Computed values

## bare Ru(0001), pentakis(dimethylamido)tantalum adsorbed on a full inhibitor layer of (dimethylamino)trimethylsilane (bound by SiMe3(NMe2) → SiC5H14N* + ½ H2; 1.9 per nm²), 1.57 nm² cell, gas at 10 Pa
transition-state theory on optB88-vdW//r2SCAN+rVV10 results
remark: not checked against measurements; with estimated vibrations
log10 of the equilibrium fractional coverage by the intact molecule, ignoring reactions (250 °C): -8.8

## Si(100)-(2×1) with H-Si-Si-H surface dimers (one H per dimer atom), MoO2Cl2 adsorbed on a full inhibitor layer of butylphosphonic acid (bound by BuPO3H2 + H* → PC4H10O3* + H2; 5.1 per nm²), less one molecule per cell,, 1.18 nm² supercell, gas pressure 10 Pa
transition-state theory on HSE06-D3(BJ)//r2SCAN+rVV10 results
remark: not checked against measurements; with estimated vibrations
log10 of the equilibrium fractional coverage by the intact molecule, ignoring reactions (400 °C): -6.8

## clean W(110), tetrakis(dimethylamido)molybdenum adsorbed on a full inhibitor layer of acetylacetone (enol) (bound by Hacac → C5H7O2* + ½ H2; 2.7 per nm²), less one molecule per cell,, 1.48 nm² supercell, gas pressure 10 Pa
transition-state theory on r2SCAN+rVV10 results
remark: not checked against measurements; it binds more strongly between the inhibitors; rates may be too high at low temperature; with estimated vibrations
log10 of the equilibrium fractional coverage by the intact molecule, ignoring reactions (250 °C): -4.6

## a-Si3N4 surface bearing 4.3 NH2 groups and 4.3 NH groups per nm², (cyclopentadienyl)tris(dimethylamido)hafnium adsorbed on a full inhibitor layer of butanoic acid (bound by nPrCOOH + NH2* → C4H7O2* + NH3; 4.3 per nm²), 1.16 nm² supercell, gas pressure 10 Pa
transition-state theory on HSE06-D3(BJ)//r2SCAN+rVV10 results
remark: not checked against measurements; one patch of a glass that a learned potential made; the slab has a lower form; with estimated vibrations
log10 of the equilibrium fractional coverage by the intact molecule, ignoring reactions (250 °C): -7.9

## clean Mo(110), MoOCl4 adsorbed on a full inhibitor layer of acetylacetone (enol) (bound by Hacac → C5H7O2* + ½ H2; 3.3 per nm²), less one molecule per cell,, 1.54 nm² supercell, gas pressure 10 Pa
transition-state theory on optB88-vdW//r2SCAN+rVV10 results
remark: not checked against measurements; with estimated vibrations
log10 of the equilibrium fractional coverage by the intact molecule, ignoring reactions (400 °C): 0.0

## amorphous SiO2 with 4.1×10¹⁴ OH/cm², MoO2Cl2 adsorbed on a full inhibitor layer of aniline (bound by aniline + OH* → C6H6N* + H2O; 3.4 per nm²), less one molecule per cell,, 1.45 nm² supercell, gas pressure 10 Pa
transition-state theory on r2SCAN+rVV10 results
remark: not checked against measurements; one patch of a glass that a learned potential made; the slab has a lower form; with estimated vibrations
log10 of the equilibrium fractional coverage by the intact molecule, ignoring reactions (400 °C): -8.6

## clean Cu(111), butylphosphonic acid adsorbed, 1.48 nm² supercell, gas pressure 10 Pa
transition-state theory on optB88-vdW//r2SCAN+rVV10 results
remark: not checked against measurements
log10 of the equilibrium fractional coverage by the intact molecule, ignoring reactions (250 °C): -3.5

## amorphous HfO2 with 6.7×10¹⁴ OH/cm², (ethylcyclopentadienyl)(pyrrolyl)ruthenium adsorbed, 1.19 nm² supercell, gas pressure 10 Pa
transition-state theory on r2SCAN+rVV10 results
remark: not checked against measurements; one patch of a glass that a learned potential made
log10 of the equilibrium fractional coverage by the intact molecule, ignoring reactions (250 °C): 0.0

## pristine TiN(100), bis(cyclopentadienyl)ruthenium adsorbed on a full inhibitor layer of ethanol (bound by EtOH → C2H5O* + ½ H2; 6.7 per nm²), 1.78 nm² supercell, gas pressure 10 Pa
transition-state theory on optB88-vdW//r2SCAN+rVV10 results
remark: not checked against measurements; with estimated vibrations
log10 of the equilibrium fractional coverage by the intact molecule, ignoring reactions (250 °C): -7.3

## amorphous Ta2O5 with 4.7×10¹⁴ OH/cm², tetrakis(dimethylamido)hafnium adsorbed on a full inhibitor layer of ethanol (bound by EtOH + OH* → C2H5O* + H2O; 4.7 per nm²), less one molecule per cell,, 1.27 nm² supercell, gas pressure 10 Pa
transition-state theory on HSE06-D3(BJ)//r2SCAN+rVV10 results
remark: not checked against measurements; one patch of a glass that a learned potential made; the slab has a lower form; with estimated vibrations
log10 of the equilibrium fractional coverage by the intact molecule, ignoring reactions (250 °C): -4.0

## AlN(0001) with 3/4 ML NH2 and 1/4 ML NH3 on the top-layer Al atoms, bis(dimethylamino)dimethylsilane adsorbed, 1.00 nm² supercell, gas pressure 10 Pa
transition-state theory on optB88-vdW//r2SCAN+rVV10 results
remark: not checked against measurements; the polar slab has an unscreened field
log10 of the equilibrium fractional coverage by the intact molecule, ignoring reactions (250 °C): -7.2

## m-ZrO2(-111) hydroxylated with 4.5 bridging OH nm⁻², MoO2Cl2 adsorbed on a full inhibitor layer of (dimethylamino)trimethylsilane (bound by SiMe3(NMe2) + H* → SiC3H9* + C2H7N; 3.0 per nm²), less one molecule per cell,, 1.33 nm² supercell, gas pressure 10 Pa
transition-state theory on ωB97M-V//r2SCAN+rVV10 results
remark: not checked against measurements; with estimated vibrations
log10 of the equilibrium fractional coverage by the intact molecule, ignoring reactions (400 °C): -0.6

## amorphous Al2O3 with 7.2×10¹⁴ OH/cm², Mo(CO)6 adsorbed on a full inhibitor layer of ethanol (bound by EtOH + OH* → C2H5O* + H2O; 5.4 per nm²), 1.11 nm² supercell, gas pressure 10 Pa
transition-state theory on HSE06-D3(BJ)//r2SCAN+rVV10 results
remark: not checked against measurements; one patch of a glass that a learned potential made; the slab has a lower form; with estimated vibrations
log10 of the equilibrium fractional coverage by the intact molecule, ignoring reactions (250 °C): -7.6

## Cu2O(100) with 5.6 bridging OH/nm² (model of native copper oxide), tricarbonyl(trimethylenemethane)ruthenium adsorbed on a full inhibitor layer of ethanol (bound by EtOH + OH* → C2H5O* + H2O; 5.6 per nm²), less one molecule per cell,, 1.43 nm² supercell, gas pressure 10 Pa
transition-state theory on r2SCAN+rVV10 results
remark: not checked against measurements; with estimated vibrations
log10 of the equilibrium fractional coverage by the intact molecule, ignoring reactions (250 °C): -8.3

## pristine C54-TiSi2(001), MoO2Cl2 adsorbed on a full inhibitor layer of butanal (bound by butanal → C4H7O* + H*; 3.8 per nm²), 1.57 nm² supercell, gas pressure 10 Pa
transition-state theory on r2SCAN+rVV10 results
remark: not checked against measurements; other bonds change too; the reference layer relaxed to a lower form; the slab has a lower form; with estimated vibrations
log10 of the equilibrium fractional coverage by the intact molecule, ignoring reactions (400 °C): -0.1

## amorphous WO3 with 4.1 OH per nm² (a model of tungsten's native oxide), MoCl5 adsorbed, 1.46 nm² cell, gas at 10 Pa
transition-state theory on r2SCAN+rVV10 results
remark: not checked against measurements; one patch of a glass that a learned potential made
log10 of the equilibrium fractional coverage by the intact molecule, ignoring reactions (250 °C): -1.3